According to r2SCAN+rVV10, the added Hf atom (originally bonded to 6 F) carrying 3 Br (the surface has 3 F fewer) on (100) surface of HfF4 with one extra HfF4 unit (1.52 nm² supercell) has a Bader charge of the Hf atom of 2.56 e, a combined Bader charge of the ligands of -1.66 e, an outward movement of the Hf atom of 0.23 Å, a shortest bond length between the Hf atom and the surface of 2.04 Å and a number of remaining Hf–surface bonds of 3.
According to DFT (r2SCAN), V_O defect in amorphous InGaZnO4 with a low density of 5.53 g/cm³ (Δμ = 0 relative to ½O2, E_F = CBM, sample 5 with 168 atoms) (remark: a learned potential made the glass; not checked against measurements; corrected for the glass's own relaxation) has a site-minimum formation energy, charge +2 of 2.33 eV.
At the harmonic transition-state theory on optB88-vdW//rev-vdW-DF2 level, the elementary step SiH3SiH2SiH2* → SiH3SiH2* + SiH2* on Si-terminated RhSi(011) in the MnP structure (b < a < c setting) (remark: the same calculation in rev-vdW-DF2 missed its lab check on barriers; the saddle has no imaginary mode on a rigid slab) shows a log10 of the forward rate constant in s⁻¹ at 200 °C of 8.5, a log10 of the forward rate constant in s⁻¹ at 300 °C of 9.3 and a log10 of the forward rate constant in s⁻¹ at 400 °C of 10.0.
At the PBEsol on HSE06 geometries level, the point defect Sb_N in β-Si3N4 (-1 charge state, spin-1/2, at the N site with 3 Si neighbors at an average distance of 1.74 Å, near-Cs symmetry) (remark: this charge is never the stable one) shows a combined contribution of all nitrogen atoms to the net spin magnetisation of 0.38 electrons, a combined contribution of all antimony atoms to the net spin magnetisation of 0.01 electrons and a combined contribution of all silicon atoms to the net spin magnetisation of 0.61 electrons.
At the ωB97M-V/C-PCM//B3LYP-D4 level, aqueous Si-Br hydrolysis on post-halogen-etch Si (Si(SiH3)3-Br cluster) with H3O⁺ as the acid (with 3 extra explicit water molecules and 1 M etchant, via an associative route) (remark: this method missed its lab check; a structure keeps a stray imaginary mode; probably too high, as the hydronium must stay beside the bond) shows a G(reactant complex) − G(separated reactants) at 25 °C of 38.1 kJ mol⁻¹.
According to r2SCAN+rVV10, C2H6 adsorbed on bare Pt(111) (coverage 0.94 per nm², intact) has a Bader net charge on the adsorbed molecule or its fragments of 0.02 e and an adsorption-induced work function change of -0.32 eV.
According to scalar-relativistic MP2, an isolated system of one neutral beryllium atom and one neutral nitrogen atom (lowest electronic state found, relative to the separated-atom limit) (remark: not checked against measurements) has an interatomic potential at 1.2 Å of 0.139 eV and an interatomic potential at 1.3 Å of -0.629 eV.
At the ωB97M-V//ωB97X-D3(BJ) level, the gas-phase electron-impact dissociative ionization MoCl2Br2 + e⁻ → Br⁺ + MoCl2Br + 2e⁻ (remark: not checked against measurements) shows a thermochemical threshold at 0 K of 14.34 eV.
At the RPBE//r2SCAN+rVV10 level, the etch step (*Si)(*SiH)2SiH + H2O(g) + H2O(g) → (*Si)(*SiH)SiH(OH) + *SiH2 + H2O(g) (H2O breaking the Si-Si chain bond, with a second H2O as the proton's relay) on Si(110) with a single hydrogen atom chemisorbed on each first-layer silicon atom (cell area 1.25 nm²) (remark: not checked against measurements) shows an E(slab with both reactants co-adsorbed) − E(slab) − ΣE(isolated molecules) of -0.09 eV, a reaction energy from separated reactants to separated products of 0.80 eV, a final-state energy relative to the separated reactants (products still adsorbed) of 0.70 eV and an energy required to desorb the volatile reaction product of 0.10 eV.
According to CCSD(T)//ωB97X-D3(BJ), the gas-phase dissociative ionization e⁻ + SH(NMe2) → S(NMe2)⁺ + H + 2 e⁻ (remark: not checked against measurements) has a thermochemical threshold at 0 K of 10.57 eV.
According to RPBE//r2SCAN+rVV10, the reaction Si2H6(g) → SiH3* + SiH3* (dissociative adsorption) at the two atoms of one dimer (bare Si and bare Si) on H-passivated Si(001)-2×1, except at the reaction site, with a single Sn atom in the closest non-bonded top-layer site of the same type (2.36 nm² supercell) (remark: not checked against measurements) has an adsorption energy before reaction (negative if bound) of 0.16 eV and an energy change on going from the separated reactants to the product of -1.86 eV.
According to transition-state theory on rev-vdW-DF2//r2SCAN+rVV10 (no better than guessing on published processes), the initial uptake of tetrakis(dimethylamido)zirconium with no inhibitor on natively oxidized Cu (modeled by Cu2O(100), 5.6 μ-OH/nm²) vs amorphous SiO2 (4.1 OH/nm²) (10 Pa precursor partial pressure) (remark: this method missed its lab check on sticking probabilities; first steps on ideal surfaces, not a film's selectivity; one patch of a glass that a learned potential made; the slab has a lower form; this approach missed its lab check on selectivity; uptake on SiO2 may be too high; uptake on oxidised Cu may be too high) has a decimal log of the ratio of uptake rates on oxidized Cu and on SiO2 at 150 °C of 0.0, a decimal log of the ratio of uptake rates on oxidized Cu and on SiO2 at 250 °C of 0.0 and a decimal log of the ratio of uptake rates on oxidized Cu and on SiO2 at 350 °C of 0.0.
At the HSE06 ΔSCF on r2SCAN+rVV10 geometries level, a C atom (in C5H5Ru; bonded to H, 2 C and Ru; one of 5 alike) of the adsorbed product of the step O-H* + RuCp2 → O-Ru(C5H5)* + CpH on hydroxylated α-Al2O3(0001), with 15.3 bridging OH per nm² (coverage 0.73 per nm²) (remark: not checked against measurements; the product may have lower forms) shows a core-level C 1s binding-energy shift (relative to C bonded to H, 2 C and Ru in gaseous RuCp2) of -1.37 eV.
According to DFT (r2SCAN), O-vacancy defect in a-In-Ga-Zn-O of metal composition In:Ga:Zn = 3:1:2 (atomic) (remark: a learned potential made the glass; not checked against measurements) has a spread (σ) between samples of the long-range migration energy barrier from the most stable site, charge +2 of 0.15 eV.
According to rev-vdW-DF2//r2SCAN+rVV10, the reaction F(g) → F(surface) on initially bare TiN(100), after adsorbing 2.8 F per nm² (0.71 nm² cell) (remark: not checked against measurements) has an average reaction energy from zero to this coverage of -5.46 eV.
According to r2SCAN+rVV10//rev-vdW-DF2, AlCl3 adsorbed on Al-terminated RuAl(100) (remark: the same calculation in rev-vdW-DF2 missed its lab check) has an adsorption energy E_ads (negative = bound) of -2.66 eV and a reaction energy of formation from solid aluminum, gaseous HCl and gaseous H2 of -5.78 eV.